Compound & Case & Functional & Remark & Minimum S-Ti distance between adsorbate S and surface Ti [Å] \\
\hline
H2S adsorbed on bare TiN(111), ending in Ti & coverage 1.08 per nm², intact & RPBE & the slab's magnetism is unchecked; at best metastable, as a reacted form is lower in r2SCAN+rVV10 & 2.49 \\